Calculated properties

When Al$_3$B$_2$As$_5$ [Imm2, no. 44] (biaxial ε$_∥$ = -3%, (100) plane) is calculated with DFT-PBEsol, the V/N is 18.0 Å^3/atom.
We ran DFT (LDA) on P$_2$SSe$_2$ [C2/m, no. 12] and found that its V/N is 19.7 Å^3/atom.
When PbTiZrS$_2$ [Cmcm, no. 63] is calculated with DFT-PBEsol, the E$_f$ is -0.77 eV per atom.
We ran DFT (LDA) on Nb3Mo5 [Im-3m] and found that its Poisson's ratio (Voigt–Reuss–Hill average) is 0.321, its polycrystalline longitudinal elastic wave velocity v$_l$ is 6.255 km s⁻¹, its aggregate shear-wave velocity V$_S$ is 3.209 km s⁻¹ and its Debye characteristic temperature from elastic data is 427.8 K.
We ran MACE-MPA-0+D3(BJ) (machine-learned potential) on La$_4$C$_4$S$_3$O [Cm, no. 8] and found that its bulk elastic modulus is 74 GPa.
We ran DFT-HSE06 on Sb$_3$AlN$_3$P [P3m1, no. 156] (at the lattice parameters of In$_3$AlN$_3$P) and found that its density of states within about 0.2 eV of the Fermi energy is 0.268 states/eV per atom.
We ran DFT-PBEsol on K₄ZnSb₂ (potassium zinc antimonide) [R3̄m] and found that its E$_f$ is -0.40 eV per atom.
We ran AM05 on A15 V$_3$Si ([111] axis strained uniaxially by +1.6%) and found that its calculated VBM–CBM gap is 0.00 eV. As measured, unstrained V3Si (Pm-3n) has a band gap of 0 eV (a metal, no gap).